First-principles data

| Formula | Case | Method | Ga-P distance (bond to the leaving group) [Å] | Magnitude of the imaginary frequency [cm-1] |
|---|---|---|---|---|
| the fourth transition state in the aqueous oxidation of the Ga-P bond of Ga(OH)2(H2O)-PH2 (a cluster model of GaP) by Br2 | 3 further explicit waters, etchant at 1 mol/L, multistep oxidation; at this point: Ga-P breaks | B3LYP-D4/C-PCM | 2.858 | 72 |